First-principles data

amorphous Si2N2O with surface coverages of 1.7 nm⁻² for NH2, 3.4 nm⁻² for OH and 3.4 nm⁻² for NH, reaction N-H* + Si3H8 → N-SiH(SiH3)2* + H2, surface cell area 1.18 nm² by r2SCAN+rVV10 (remark: not checked against measurements; its edge-sharing tetrahedra may be unusually reactive; one patch of a glass that a learned potential made; the slab has a lower form) → reaction energy (from the separated reactants to the adsorbed products) -0.66 eV, reaction energy (from the separated reactants to the separated products) -0.63 eV, desorption energy of the gaseous product 0.03 eV
reaction PF2Cl(g) + e⁻ → PFCl(g) + F⁻(g) by CCSD(T)//ωB97X-D3(BJ) (remark: not checked against measurements) → thermochemical threshold energy at 0 K 1.97 eV
hexagonal lanthanum oxide, Ni_i, in the lowest-energy configuration along its migration path by r2SCAN (remark: not checked against measurements) → relaxation volume (charge 0) 19.6 Å³
bare Cu(111), reaction HfCp(NMe2)3 → C11H22HfN3* + H* (by C-H scission; HfCp(NMe2)3 = (cyclopentadienyl)tris(dimethylamido)hafnium) at a full inhibitor layer of methanesulfonic acid (bound by MeSO3H → CH3SO3* + ½ H2; 5.4 per nm²), 1.48 nm² cell by r2SCAN+rVV10 (remark: a spectator ligand has slipped on or left its metal; an unconfirmed saddle; the inhibitors move aside, over an unknown barrier; the reference layer relaxed to a lower form) → Bader charge of the reacting Cu atom at the transition state 0.07 e, Bader charge of the reacting C atom at the transition state 0.56 e, Bader charge of the reacting H atom at the transition state -0.11 e